Simulation summary

compound & space group & system & method & remark & result \\
\hline
anatase TiO$_{2}$ supercell of 16 formula units with 1 Mg and 2 Sb substituting for Ti & - & energetically preferred among sampled configurations, mechanically free, C2 structure & DD-PBE0 on r2SCAN+rVV10 geometries & not checked against measurements & calculated VBM–CBM gap 3.91 eV \\
gas-phase formation of Ti(CH$_{3}$)$_{4}$ and Al(CH$_{3}$)$_{2}$I from Ti(CH$_{3}$)$_{3}$I and Al(CH$_{3}$)$_{3}$ via ligand exchange & - & - & collision-limit rate theory on ωB97M-V//ωB97X-D3(BJ) & not checked against measurements; no saddle was found, and the real rate may be far lower & upper bound on log10 k$_{HPL}$ at 100 °C (k in cm³/molecule/s) -13.2; upper bound on log10 k$_{HPL}$ at 200 °C (k in cm³/molecule/s) -12.3; upper bound on log10 k$_{HPL}$ at 300 °C (k in cm³/molecule/s) -11.8; upper bound on log10 k$_{HPL}$ at 400 °C (k in cm³/molecule/s) -11.4 \\
initially bare α-Al2O3(0001), after replacing 2.9 O per nm² by S & - & A = 1.37 nm² per surface cell & r2SCAN+rVV10 & a rebuilt layer, which a real surface needn't reach & average Bader charge before modification on lifted surface Al bonded to 1 added S 2.60 e; average Bader charge after modification on lifted surface Al bonded to 1 added S 2.49 e; Al–O bond length before modification, averaged over the intact back bonds of raised surface Al bonded to 1 added S 1.798 Å; average post-modification Al–O bond distance over the unbroken backbonds of lifted surface Al coordinated to 1 added S 1.767 Å \\
As_Al defect near the Al$_{2}$O$_{3}$/In$_{0.5}$Ga$_{0.5}$As(001) interface with cation termination & - & 5.8 Å into the amorphous Al2O3 from interface 1, the upper cation-terminated (001) face of In0.5Ga0.5As against Al2O3, at a site bonded to 5 O, Fermi level at the VBM of In0.5Ga0.5As, against grey As and fcc Al & r²SCAN & one site in one model; not checked against measurements & formation energy for a defect charge of +2 6.66 eV; formation energy for a defect charge of +1 6.91 eV \\
a single Mo adatom at a close-packed step of Ag(100) & - & - & GGA-PBEsol & the same calculation in r2SCAN+rVV10 missed its lab check on metal adatoms; the adatom is metastable, as it's lower once it enters or rearranges the surface & adatom binding energy at the foot of the step, relative to the free atom (negative if bound) -3.016 eV \\
4H-carborundum & P6$_{3}$mc, no. 186 & defect pair of a F interstitial defect and a Si vacancy defect, 4H phase, q = -3, Si lattice site with 4 Si–C distances of 1.88–1.89 Å & r²SCAN & such values missed their lab check & initial-state chemical shift of the Si 2p binding energy with respect to the defect-free host, averaged over 2 atoms located 3.6 Å from the center of the defect -1.54 eV; initial-state Si 2p core-level binding energy shift relative to the pristine crystal for an atom 3.7 Å from the defect center -1.56 eV \\
h-boron nitride & P6$_{3}$/mmc, no. 194 & defect pair of a H interstitial defect and a B-on-N antisite, at the measured lattice, charge 0, spin 1/2, about Cs symmetry, nucleus: B with 1 H at 1.24 Å and 3 B at 1.59 to 1.69 Å, part of the defect and with the most spin & HSE & in a test radical the isotropic part was over 25% off the all-electron value & boron-11 hyperfine tensor eigenvalue closest to zero 4.38 MHz; intermediate-magnitude principal value of the ¹¹B hyperfine tensor 4.63 MHz; largest-magnitude principal value of the ¹¹B hyperfine tensor 102 MHz; core-polarization correction to the ¹¹B Fermi-contact hyperfine coupling -40.8 MHz \\
pristine (10-10) face of AlN & - & ordered monolayer of the sulfonic acid C6H6O3S (R-SO3H → RSO3* + H*, R = phenyl, H* on a surface anion), molecules packed at 4.32 per nm², 2 to a cell & rev-vdW-DF2 & this kind of calculation missed its lab check & z$_{max}$(molecules) − z$_{max}$(uncoated surface), excluding H atoms 6.8 Å \\